Calculated properties

When thermal Ir ALD on Ir(111) (Ir(COD)Cp/purge/O2/purge/CH3OH/purge) (doses: 10 Pa for 2 s then 100 Pa for 10 s then 100 Pa for 10 s, with 5 s purges, cod: 1,5-cyclooctadiene) is calculated with a mean-field microkinetic model on rev-vdW-DF2 (worse than guessing on published processes) (remark: this model missed its lab check; the model has no sink for the precursor's carbon, so any that stays limits growth; etching; that may be false, as this functional puts deposition too far uphill; the outcome rests on a by-product's vapour pressure, which is very unsure; etching may be this functional's error), the net growth per cycle (GPC) of Ir at 400 °C is -6.9 atoms/nm².